We ran DFT-r2SCAN on MoW$_4$Nb$_5$ in P4/mmm and found that its V/N is 16.8 A^3/atom.

We ran r2SCAN+rVV10 on InCuRb$_2$Cl$_6$ in Fm$\bar{3}$m and found that its 4p-projected electron count per Rb site in the occupied bands is 6.0, its VBM-referenced center of mass of the occupied Rb 4p partial DOS is -10.70 eV, its 3d-projected electron count per Cu site in the occupied bands is 9.8, its VBM-referenced center of mass of the occupied Cu 3d partial DOS is -0.85 eV, its 5s-projected electron count per In site in the occupied bands is 0.9 and its VBM-referenced center of mass of the occupied In 5s partial DOS is -7.81 eV.

We ran DFT-r2SCAN on TaInSe$_2$ in P$\bar{6}$m2 and found that its formation enthalpy is -0.72 eV per atom.

When Bi$_2$PdMg$_8$ in C2/m is calculated with DFT-r2SCAN, the Fermi-level DOS projected onto Pd 4d orbitals (per eV per Pd atom) is 0.057, the Fermi-level DOS projected onto Bi 6s orbitals (per eV per Bi atom) is 0.010 and the Fermi-level DOS projected onto Bi 6p orbitals (per eV per Bi atom) is 0.31.

We ran DFT-r2SCAN on Cu$_5$Co$_2$La$_5$ in C2/m and found that its formation enthalpy is -0.03 eV per atom.

When Bi$_2$AsS$_2$ in C2/m is calculated with DFT-r2SCAN, the r2SCAN band gap without spin-orbit coupling is 0.46 eV.

When HfBi$_2$S$_5$ in Cmcm is calculated with r2SCAN+rVV10, the electron effective mass along [100] is 0.37 m₀, the electron m* (∥ b) is 0.93 m₀ and the electron effective mass along [001] is 4.0 m₀.

We ran r2SCAN+rVV10 on Ga2I3 in P21/c and found that its minimum Ga–Ga interatomic distance is 2.38 angstrom and its shortest Ga–I bond length is 2.60 angstrom.

We ran r2SCAN+rVV10 on PaZnBr$_6$ in C2/m and found that its effective density of states for holes at T = 300 K is 2.7e+21 cm^-3, its valence-band separation E$_{v1}$ − E$_{v2}$ within the VBM spin channel is 1.94 eV and its energy separation between the spin-up and spin-down valence-band maxima is 1.98 eV.

We ran DFT-r2SCAN on NiFeSe4 in P21/c and found that its elastic tensor component C$_{46}$ is 0.6 GPa.

We ran DFT-r2SCAN on Ca4Mg4Fe3H22 in P-43m and found that its absolute value of eQV_zz/h at the magnesium nucleus is 4.49 MHz, its highest NQR transition frequency for Mg is 1.35 MHz, its main component V$_{zz}$ of the EFG tensor at Fe is 1.90 ×10²¹ V/m² and its EFG asymmetry parameter η at the Fe site is 0.00.

When Al$_3$GaIr$_4$ in P4/mmm is calculated with DFT-r2SCAN, the Re(ε) at 633 nm is 2.2 and the imaginary part of the dielectric constant at a wavelength of 633 nm is 15.

When C-type AlP$_3$O$_9$ is calculated with DFT-r2SCAN, the electron density-of-states effective mass is 0.52 m₀, the electron effective density of states (Nc) at 300 K is 9.5e+18 cm^-3, the spacing of the two lowest CBs is 1.49 eV, the hole effective mass is 12 m₀, the hole DOS effective mass is 16 m₀ and the effective density of states for holes at T = 300 K is 1.5e+21 cm^-3.

When Np$_3$AgCs$_2$S$_8$ in P1 is calculated with r2SCAN+rVV10, the calculated bandgap is 0.42 eV.

When NaNi4P3 in P4/mmm is calculated with DFT-r2SCAN, the Drude plasma energy ħΩ_p is 4.65 eV, the r.m.s. Fermi speed is 4.31 ×10⁵ m/s, the product of resistivity and mean free path is 10.1 ×10⁻¹⁶ Ω m², the ħω_p,min is 3.32 eV, the maximum plasma energy ħω_p is 5.19 eV and the ρλ product along the best axis is 8.23 ×10⁻¹⁶ Ω m².

We ran r2SCAN+rVV10 on C12H22N2O2S2 in P-1 and found that its electron mass 8° off the ab-plane normal is 5.2 m₀, its CB effective mass m$_e$* at 21° from the a* direction is 9.8 m₀ and its effective electron mass at 15° to the [1$\bar{1}$0] direction is 14 m₀.

We ran DFT-r2SCAN on CoNiPd6 in P4/mmm and found that its worst-axis resistivity scaling figure of merit ρ$_0$ × λ is 8.06 ×10⁻¹⁶ Ω m² and its transport spin polarisation is 36 %.

We ran DFT-r2SCAN on LuNaP$_2$S$_6$ in P$\bar{1}$ and found that its shortest P–S bond length is 2.01 angstrom, its shortest Lu–S bond length is 2.72 angstrom and its shortest Na–S bond length is 2.89 angstrom.

We ran DFT-r2SCAN on InZr$_4$N$_2$ in Cmcm and found that its elastic tensor component C$_{44}$ is 88.1 GPa, its elastic tensor component C$_{55}$ is 111 GPa and its elastic tensor component C$_{66}$ is 126 GPa.

When Sn$_7$Ru$_2$La$_3$ in Cmmm is calculated with DFT-r2SCAN, the CIE L* is 76, the CIE a* is -1, the CIE 1976 b* coordinate is 2 and the metric chroma C*$_{ab}$ is 3.

We ran r2SCAN+rVV10 on Ce$_2$NaK$_3$S$_6$ in C2/m and found that its 3p-projected electron count per K site in the occupied bands is 6.0, its VBM-referenced center of mass of the occupied K 3p partial DOS is -12.34 eV, its 5d-projected electron count per Ce site in the occupied bands is 2.1, its 4f-projected electron count per Ce site in the occupied bands is 1.0, its VBM-referenced center of mass of the occupied Ce 4f partial DOS is -0.34 eV and its 3p-projected electron count per S site in the occupied bands is 4.8.

When YCu4Ga8 in I4/mmm is calculated with DFT-r2SCAN, the absorption cross section per particle volume (C$_{abs}$/V) for a small sphere immersed in water, 400 to 700 nm is 8.4 μm²/μm³ and the absorption cross section per particle volume (C$_{abs}$/V) for a small sphere immersed in water, 700 to 1350 nm is 2.7 μm²/μm³.

When RhGaSr$_3$O$_6$ in R$\bar{3}$c is calculated with DFT-r2SCAN, the shortest Rh–O bond length is 2.04 angstrom, the shortest Ga–O bond length is 2.07 angstrom and the shortest Sr–O bond length is 2.47 angstrom.

When MoVS$_4$ in P$\bar{6}$m2 is calculated with r2SCAN+rVV10, the K/G is 1.58, the longitudinal speed of sound is 4.81 km/s, the shear wave velocity is 2.82 km/s, the average sound velocity is 3.13 km/s, the θ$_D$ is 356 K and the κ$_{ph}$,min is 0.85 W m⁻¹ K⁻¹.